Simulation summary

r2SCANh run on hexagonal Lu3BeSiAsS6 (space group P6_3) finished: volume per atom = 20.2 Å3/atom
r2SCAN+U run on rhombohedral FeAl(BO3)2 (space group R-3) finished: volume per atom = 8.5 Å3/atom
r2SCAN+U run on orthorhombic LiCo3O4 (space group Cmmm) finished: volume per atom = 9.2 Å3/atom
r2SCAN+U+rVV10 run on monoclinic TiICl2 (space group C2/m) finished: volume per atom = 28.5 Å3/atom
r2SCAN run on tetragonal MgRhSi (space group P4/nmm) finished: volume per atom = 16.3 Å3/atom
PBE0 run on orthorhombic HfZr2Si3O12 (space group Fddd) finished: volume per atom = 10.8 Å3/atom
r2SCAN+rVV10 run on trigonal PbBiTe4 (space group P-3m1) finished: volume per atom = 34.4 Å3/atom
r2SCAN+rVV10 run on trigonal Si6C8N3F15 (space group P-3) finished: volume per atom = 12.2 Å3/atom
r2SCAN run on hexagonal CaCdPb (space group P-62m) finished: volume per atom = 27.8 Å3/atom
r2SCAN+D3 run on beta-zirconium nitride iodide finished: volume per atom = 21.1 Å3/atom
r2SCAN+U run on LiMn3CrO8 (space group R3m) finished: volume per atom = 10.4 Å3/atom
r2SCAN run on KFeHgAs (space group P4/nmm) finished: volume per atom = 26.2 Å3/atom